Computed values

According to LDA (VWN), ZrHfS4 [P-6m2] (remark: doubtful) has a density of states within about 0.2 eV of the Fermi energy of 0.186 states/eV per atom.
According to DFT (LDA), Ti2SiGe [Pmma] (+1.5% biaxial strain in the (100) plane) has a density of states within about 0.2 eV of the Fermi energy of 0.433 states/eV per atom, a strain energy of 2.353 meV atom⁻¹ and an average of the two in-plane principal stresses (tension taken as positive) of 1.771 GPa.
At the AM05 level, ordered Ga0.25Al0.75S [I-42m, no. 121] shows a density of states within about 0.2 eV of the Fermi energy of 0.075 states/eV per atom.
At the DFT-PBE level, HfNbC2 [P4/mmm, no. 123] shows a density of states within about 0.2 eV of the Fermi energy of 0.303 states/eV per atom, an arithmetic mean of the Voigt and Reuss shear moduli of 201.9 GPa, an isotropic Young's modulus in the Voigt–Reuss–Hill (VRH) scheme of 485.1 GPa, an elastic stiffness constant C11 of 524.3 GPa, an elastic stiffness constant C12 of 169.9 GPa and an elastic stiffness constant C13 of 108.4 GPa.
At the rSCAN level, Li2NbSe2 [P-4m2, no. 115] shows a density of states within about 0.2 eV of the Fermi energy of 0.692 states/eV per atom.
At the PBE+D3(BJ) level, NbSnS2Se2 [P2/m, no. 10] shows a density of states within about 0.2 eV of the Fermi energy of 0.461 states/eV per atom.
According to DFT-PBEsol, TiCoSi [P-62m] (-3% uniaxial strain along [1-100]) has a density of states within about 0.2 eV of the Fermi energy of 0.687 states/eV per atom.
At the DFT-PBE level, PtPd [I4_1/amd, no. 141] (shear strain of +3.6% between the [001] and [110] directions) shows a density of states within about 0.2 eV of the Fermi energy of 1.967 states/eV per atom, an average Fermi velocity of 2.643 10⁵ m/s, a strain energy of 4.249 meV atom⁻¹ and a σ_shear of 2.627 GPa.
According to DFT-PBEsol, Ta2NbMoC4 [C2/m] (-1.5% biaxial strain in the (100) plane) has a density of states within about 0.2 eV of the Fermi energy of 0.325 states/eV per atom, a strain energy of 9.972 meV atom⁻¹ and an average of the two in-plane principal stresses (tension taken as positive) of -9.556 GPa.
According to DFT-PBEsol, Bi [C2/m] has a density of states within about 0.2 eV of the Fermi energy of 0.547 states/eV per atom.
According to DFT (LDA), Co2PtRh [Cmmm, no. 65] has a density of states within about 0.2 eV of the Fermi energy of 1.557 states/eV per atom, an average Fermi velocity of 2.889 10⁵ m/s, a spin polarisation in the vicinity of the Fermi level of -22.87 % and a largest local spin magnetic moment μ_spin of 1.707 μB.
According to DFT-PBE, AuZn3 [Pm-3m] has a density of states within about 0.2 eV of the Fermi energy of 0.259 states/eV per atom, an average Fermi velocity of 13.15 10⁵ m/s, an arithmetic mean of the Voigt and Reuss shear moduli of 13.17 GPa, an isotropic Young's modulus in the Voigt–Reuss–Hill (VRH) scheme of 37.76 GPa, an elastic stiffness constant C11 of 119.6 GPa and an elastic stiffness constant C12 of 82.58 GPa.
At the PBE+D3(BJ) level, fluorite-type germanium oxide (remark: doubtful) shows a density of states within about 0.2 eV of the Fermi energy of 0.033 states/eV per atom.
At the SCAN level, TiSnSe4 [P-3m1, no. 164] ((0001) plane strained biaxially by +1.5%) shows a density of states within about 0.2 eV of the Fermi energy of 0.125 states/eV per atom.
At the SCAN level, GeSiCSn [Pmm2, no. 25] shows a density of states within about 0.2 eV of the Fermi energy of 0.255 states/eV per atom and an average Fermi velocity of 8.703 10⁵ m/s.
At the PBE+D3(BJ) level, NbH5 [I4/m, no. 87] shows a density of states within about 0.2 eV of the Fermi energy of 0.300 states/eV per atom.
According to DFT-PBE, ScTaS2 [P-3m1, no. 164] ((11-20)-plane biaxial strain: +4.5%, cell clamped out of plane) (remark: doubtful) has a density of states within about 0.2 eV of the Fermi energy of 0.307 states/eV per atom and an average Fermi velocity of 2.847 10⁵ m/s.
According to DFT-PBE, TlSbPBr [R3m, no. 160] has a density of states within about 0.2 eV of the Fermi energy of 0.122 states/eV per atom.
At the DFT-PBE level, BiRuFe2O6 [R3, no. 146] (shear strain of +1.8% between the [0001] and [1-100] directions) shows a density of states within about 0.2 eV of the Fermi energy of 0.524 states/eV per atom, a spin polarisation in the vicinity of the Fermi level of -86.57 %, a largest local spin magnetic moment μ_spin of 3.629 μB, a strain energy of -0.083 meV atom⁻¹ and a σ_shear of 0.349 GPa.
At the TPSS level, L12 TiPt3 (remark: doubtful) shows a density of states within about 0.2 eV of the Fermi energy of 0.380 states/eV per atom.
According to DFT (r2SCAN), BVC2 [P3m1, no. 156] has a density of states within about 0.2 eV of the Fermi energy of 0.305 states/eV per atom.
According to revTPSS, Co2PdNi [Cmmm, no. 65] has a density of states within about 0.2 eV of the Fermi energy of 0.910 states/eV per atom, an average Fermi velocity of 3.598 10⁵ m/s, a spin polarisation in the vicinity of the Fermi level of -69.65 % and a largest local spin magnetic moment μ_spin of 1.808 μB.
According to GFN1-xTB (tight binding), NbWMoS6 [Cm, no. 8] ((010) plane strained biaxially by -3%) has a density of states within about 0.2 eV of the Fermi energy of 0.590 states/eV per atom, a strain energy of 12.77 meV atom⁻¹ and an average of the two in-plane principal stresses (tension taken as positive) of -4.548 GPa.
According to DFT-PBEsol, BaLi2 [P6/mmm] (on the lattice of BaAu2) has a density of states within about 0.2 eV of the Fermi energy of 0.747 states/eV per atom and an average Fermi velocity of 3.706 10⁵ m/s.